| Crystal | Symmetry | System | Theory | Remark | Result | observed |
|---|---|---|---|---|---|---|
| PtPdV6Si2Ge2 | Pm, no. 6 | - | DFT-PBEsol | - | theoretical band gap 0.00 eV | - |
| La6IrSn2 | P-62m | - | DFT (r2SCAN) | - | volume 31.6 Å³/atom | - |
| ZrWSi | - | slab cut parallel to the (001) plane, about 8 Å thick, orientation given in the ordered crystal's axes, with titanium in place of the outermost zirconium | DFT-PBEsol | - | theoretical band gap 0.00 eV | - |
| Ge3Si11 | Cm, no. 8 | neutral Si vacancy (V(Si)) (site 2 of 11), supercell of 28 atoms, under silicon-rich conditions | vdW-DF3-opt1 | doubtful: it includes the strain energy of another functional's geometry | formation energy 3.38 eV | - |
| Sc2ZrPd3 | P4/mmm, no. 123 | - | DFT (r2SCAN) | - | volume 18.0 Å³/atom | - |
| YZr5N6 | C2/m, no. 12 | - | hybrid DFT (HSE06) | - | density of states within about 0.4 eV of the Fermi level 0.262 states/eV per atom | - |
| MgZrCo | Cmcm, no. 63 | - | DFT (LDA) | - | density of states within about 0.4 eV of the Fermi level 0.721 states/eV per atom | - |
| Mo6GaSi | Pm-3 | W substituting for Mo, 1 in 24 | mBEEF | - | density of states within about 0.4 eV of the Fermi level 0.454 states/eV per atom | - |
| weberite-type Ca2Sb2O7 | - | - | hybrid DFT (HSE06) | - | theoretical widest gap near the Fermi level 3.788 eV; theoretical gap between filled and empty levels 3.788 eV | band gap = 4.02 eV |
| Mg6InAl | P4/mmm, no. 123 | neutral In vacancy (V(In)), 32-atom supercell, referenced to the pure elements | DFT (LDA) | doubtful: it includes the strain energy of another functional's geometry | formation energy 1.32 eV | - |
| Zn4SSe3 | Cm | - | hybrid DFT (HSE06) | - | median energy of the optical transitions 6.874 eV | - |
| VW2CN2 | P-6m2, no. 187 | substitutional Zr on the W site (Zr(W)), 1 in every 8 substituted | PET-OMat-S (machine-learned potential) | - | substitution energy -0.95 eV | - |
| Ge2N2O | Cm, no. 8 | substitutional Ir on the Ge site (Ir(Ge)), 1 in every 12 substituted | MS-B86bl | doubtful: it includes the strain energy of another functional's geometry | substitution energy 5.41 eV | - |
| In3Al2N3P2(010) surface | Cm, no. 8 | slab thickness = 3.6 Å | HSEsol | - | theoretical smallest direct gap 3.029 eV | - |
| Mg4NiPtS8 | C2/m | - | DFT (r2SCAN) | - | mean distance from Ni to its 6 nearest neighbours 2.349 Å; mean distance from Pt to its 6 nearest neighbours 2.406 Å | - |
| BaLaAu4 | P6/mmm, no. 191 | - | MACE-MPA-0 (machine-learned potential) | - | bulk modulus 49 GPa | - |